Calculated properties

compound; symmetry; case; functional; dopant acceptor level above the VBM [eV]; deepest defect transition level, from the nearer of the VBM and CBM [eV]
MgBeTe2; Pna21; Li on Be's site; r2SCAN, against HSE06's band edges; 0.46; 0.46
triclinic O12 Sn4 Ti1 Zr3; P1; N incorporated on the O sublattice; r2SCAN+rVV10, against HSE06's band edges; 0.53; 0.53